First-principles data

At the r²SCAN level, ordered Hf1.5Zr1.5SiO8 in F222, No. 22 (remark: doubtful) shows a hole eff. mass (directional harmonic avg.) of 3.351 m₀. According to HSE06@PBE, the (100) facet of lithium calcium silicate (Li2CaSiO4) in I-42m, No. 121 (10.1 Å film) (remark: doubtful: the cell may not be fully relaxed) has a computed Eg (direct) of 5.585 eV. At the GGA-PBEsol level, the (001) facet of potassium chloride (KCl) (18.7 Å film) shows an ionisation energy of 6.25 eV. In experiments on KCl (Fm-3m), the ionisation energy is 8.72 eV (photoelectric threshold). At the WC level, Si substituting for Ga (site 3 of 3) in InGa3P4 in R3m (under +3% of biaxial strain in the (0001) plane ({111} on the underlying cubic axes), 1 in 12) shows a computed width of the largest electronic gap close to EF of 0.486 eV and a computed energy separation between the highest filled and lowest empty states of 0.000 eV. According to GGA-PBE, the (11-20) surface of MoPH in P-6m2 (9.1 Å film) has a surface energy per unit area of 1.57 J m-2. According to GGA-PBEsol, a (001)-oriented film of molybdenum digermanide (MoGe2) (about 8 Å thick, with As for the outermost Ge) has an electron work function of 4.81 eV. According to r2SCAN+rVV10, the (100) facet of BaPtSi3 in I4mm, No. 107 (8.8 Å film) (remark: doubtful: it includes the strain energy of another functional's geometry) has a surface energy per unit area of 1.06 J m-2. According to LDA, CoFe in Cmmm, No. 65 has a net magnetic moment μ of 2.09 μB per atom. In experiments on CoFe (Pm-3m), the saturation moment per atom is 2.5 μB (0 K). According to SCAN, ordered MgHf0.5Zr0.5TiO5 in Cm, No. 8 (remark: doubtful) has an electron effective mass m* of 3.00 m₀. According to PBEsol+D3(BJ), the (010) surface of In2GaAs2Sb in Imm2 (6.5 Å film) has an ionisation energy of 4.49 eV. At the r2SCAN+rVV10 level, ordered TiTa0.5Nb0.5Ru2 in R-3m, No. 166 shows an average DOS within approximately ±0.4 eV of the Fermi level of 1.064 states/eV per atom. At the RPBE level, the (100) facet of rutile vanadium dioxide in P4_2/mnm, No. 136 (11.3 Å film) (remark: doubtful: it includes the strain energy of another functional's geometry) shows a surface energy per unit area of 0.27 J m-2. According to rev-vdW-DF2, a sheet of MoTeSe in C2/m (1 layer) has a computed VBM–CBM gap of 1.31 eV. At the PET-OMat-S (machine-learned potential) level, a neutral aluminum vacancy (VAl) (site 1 of 8) in Ti3MoAl8 in Imm2, No. 44 (24-atom cell, from the pure elements) shows an E_f of 1.77 eV. At the GGA-PBE level, the (010) facet of nisbite (nickel diantimonide) (12.7 Å film) shows an average nearest-neighbor distance of 2.528 Å, a slab thickness d between the centres of the outermost atoms of 11.40 Å and a separation of the closest pair of atoms of 2.488 Å. According to WC, the (0001) surface of corundum-type V2O3 in R-3c (4.8 Å film) has an electron work function of 2.74 eV. As measured, V2O3 (R-3c) has a work function of 4.9 eV (average for clean surface). At the r²SCAN level, the (001) facet of B20 rhodium silicide (7.1 Å film) shows an electron work function of 4.60 eV. According to PET-OMat-S+D3(BJ) (machine-learned potential), Bi substituting for As in zinc-blende GaAs in F-43m (1 in 16) has a substitutional energy of 1.15 eV. According to rev-vdW-DF2, neutral hydrogen at an interstitial site (H_i) in 2H-molybdenum ditelluride in P6_3/mmc, No. 194 (24-atom cell, Te-rich) has an E_f of 0.58 eV. At the GGA-PBEsol level, In2GaAl3P6 in Cm, No. 8 (remark: doubtful) shows an electron effective mass m* of 0.33 m₀. According to LDA, manganese at the scandium position (MnSc) (site 1 of 2) in ordered Sc0.5In0.25Al0.25N in P2/m, No. 10 (under -0.5% of biaxial strain in the (001) plane (on the ordered crystal's own axes), 1 in 8) has a net spin magnetic moment per cell of 2 μ_B and a largest local spin magnetic moment μ_spin of 1.851 μ_B. According to GGA-PBE, neutral antisite aluminum on the gallium sublattice (AlGa) (site 1 of 2) in Ga2AlP3 in P3m1, No. 156 (54-atom cell) has a mean outward NN displacement Δr around the defect of -0.005 Å and a largest atomic shift in the host crystal of 0.005 Å. At the r²SCAN level, NaKCl2 in Cmcm shows a hole eff. mass (directional harmonic avg.) of 4.569 m₀. According to PBE+D3, a neutral Zn vacancy (site 2 of 2) in MgCd3Zn2Te6 in P3m1 (36-atom cell) (remark: doubtful: the moment doesn't fit the electron count, so bands are partly filled on this k-mesh) has a net spin magnetic moment per cell of 1.555 μ_B and a largest local spin magnetic moment μ_spin of 0.286 μ_B.